Calculated properties

r2SCAN gives Br incorporated on the Te sublattice (BrTe) in ZrTe$_2$ (P$\bar{3}$m1) (under -0.75% of biaxial strain in the (0001) plane, 25% Br) a near-Fermi-level density of states (DOS, window half-width ≈ 0.4 eV) of 0.442 states/eV per atom.

revPBE predicts that a neutral V vacancy in KSc3VP4 (P-43m) (36-atom cell) (remark: doubtful) has a near-Fermi-level density of states (DOS, window half-width ≈ 0.4 eV) of 0.657 states/eV per atom.

PBE predicts that Bi incorporated on the Fe sublattice (BiFe) in a sheet of FeS (25% Bi) (remark: doubtful) has a near-Fermi-level density of states (DOS, window half-width ≈ 0.4 eV) of 0.563 states/eV per atom, an electron spin polarization in an energy window around E$_F$ of -9.35 %, a total spin moment per cell of 2.773 Bohr magnetons and a highest spin magnetic moment among all atomic sites of 2.412 Bohr magnetons.

rSCAN predicts that the neutral B interstitial (B$_{\mathrm{i}}$) in NbTa$_2$N$_3$ (Pmc2$_1$) (24-atom cell) has a near-Fermi-level density of states (DOS, window half-width ≈ 0.4 eV) of 0.221 states/eV per atom.

r2SCAN gives B incorporated on the C sublattice (BC) (site 3 of 3) in Ta$_4$ZrC$_5$ (R$\bar{3}$m) (20% B) a near-Fermi-level density of states (DOS, window half-width ≈ 0.4 eV) of 0.279 states/eV per atom.

r2SCAN gives Sn$_2$Ge$_3$Si$_7$ (P3m1) (remark: doubtful) a near-Fermi-level density of states (DOS, window half-width ≈ 0.4 eV) of 0.071 states/eV per atom.

PBE predicts that Nb$_3$Ta$_2$N$_5$ (P$\bar{6}$m2) has a near-Fermi-level density of states (DOS, window half-width ≈ 0.4 eV) of 0.101 states/eV per atom.

AM05 predicts that Cl incorporated on the O sublattice (ClO) (next to 3 Pt) in PtIrO$_4$ (P$\bar{3}$m1) (under -1.6% of biaxial strain in the (0001) plane, 25% Cl) has a near-Fermi-level density of states (DOS, window half-width ≈ 0.4 eV) of 0.932 states/eV per atom.

PBE gives Sb incorporated on the Si sublattice (SbSi) (next to 2 As and 2 P) in Be$_2$Si$_2$As$_3$P (Pm) (1 in 8) a near-Fermi-level density of states (DOS, window half-width ≈ 0.4 eV) of 0.097 states/eV per atom.

PBEsol gives Cd incorporated on the Ir sublattice (CdIr) in A15 IrTi$_3$ (25% Cd) a near-Fermi-level density of states (DOS, window half-width ≈ 0.4 eV) of 1.276 states/eV per atom.

r2SCAN predicts that RuZrTi$_2$O$_8$ (Immm) has a near-Fermi-level density of states (DOS, window half-width ≈ 0.4 eV) of 0.206 states/eV per atom, an electron spin polarization in an energy window around E$_F$ of -96.30 % and a highest spin magnetic moment among all atomic sites of 1.479 Bohr magnetons.

LDA predicts that C incorporated on the N sublattice (CN) (next to 3 Hf and 3 Ti) in NbTi$_3$Hf$_2$N$_6$ (C2/m) (16.7% C) has a near-Fermi-level density of states (DOS, window half-width ≈ 0.4 eV) of 0.373 states/eV per atom.

PBE gives neutral Ti on the Te site (TiTe) in Ti$_5$Te$_4$ (I4/m) (27-atom cell) a near-Fermi-level density of states (DOS, window half-width ≈ 0.4 eV) of 0.970 states/eV per atom.

r2SCAN predicts that Si$_7$C (P$\bar{4}$3m) has a near-Fermi-level density of states (DOS, window half-width ≈ 0.4 eV) of 0.052 states/eV per atom and a mixing energy relative to C and Si in the Fd$\bar{3}$m structure of 170.2 meV/atom.

PBE predicts that In substituting for Si in Ti2SiGe (Pmmm) (1 in 8) has a near-Fermi-level density of states (DOS, window half-width ≈ 0.4 eV) of 0.680 states/eV per atom.

PBE gives Cl incorporated on the Se sublattice (ClSe) (next to 1 Hf and 2 Ta) in a sheet of TaHfSe$_4$ (12.5% Cl) a near-Fermi-level density of states (DOS, window half-width ≈ 0.4 eV) of 0.391 states/eV per atom.

PBEsol predicts that Al$_3$CoTi$_2$ (Pmm2) has a near-Fermi-level density of states (DOS, window half-width ≈ 0.4 eV) of 0.799 states/eV per atom, an electron spin polarization in an energy window around E$_F$ of 0.01 % and a highest spin magnetic moment among all atomic sites of 0.447 Bohr magnetons.

revPBE gives B2 AuMg (remark: doubtful) a near-Fermi-level density of states (DOS, window half-width ≈ 0.4 eV) of 0.316 states/eV per atom.

LAK predicts that a neutral C monovacancy (VC) (next to 3 Mo and 3 W) in MoW$_2$C$_3$ (P$\bar{6}$m2) (24-atom cell) has a near-Fermi-level density of states (DOS, window half-width ≈ 0.4 eV) of 0.256 states/eV per atom.

PBEsol gives a neutral Mo monovacancy (VMo) in Mo$_3$WZrHf (R3m) (24-atom cell) a near-Fermi-level density of states (DOS, window half-width ≈ 0.4 eV) of 0.779 states/eV per atom.

PBE predicts that Ga incorporated on the Al sublattice (GaAl) (next to 6 Al and 6 Hf) in Al$_2$Hf$_3$ZrN$_2$ (P3m1) (25% Ga) has a near-Fermi-level density of states (DOS, window half-width ≈ 0.4 eV) of 0.338 states/eV per atom.

SCAN predicts that Hf3Ge4Si2 (C222) has a near-Fermi-level density of states (DOS, window half-width ≈ 0.4 eV) of 0.343 states/eV per atom.

r2SCAN predicts that Ga incorporated on the Si sublattice (GaSi) in Ta$_2$SiGe (Imm2) (1 in 8) has a near-Fermi-level density of states (DOS, window half-width ≈ 0.4 eV) of 0.355 states/eV per atom.

TPSS gives Ga incorporated on the Zn sublattice (GaZn) in ThCr2Si2-type Zn$_2$BaP$_2$ (25% Ga) a near-Fermi-level density of states (DOS, window half-width ≈ 0.4 eV) of 0.232 states/eV per atom.